Computed values

ruthenium solute at the Σ11[1-10](332) symmetrical tilt grain boundary in face-centered cubic copper, one solute atom per 1.20 nm²; RPBE (remark: the same calculation in r2SCAN missed its lab check); segregation energy from a substitutional site in bulk Cu (negative if bound) (most stable site): 0.02 eV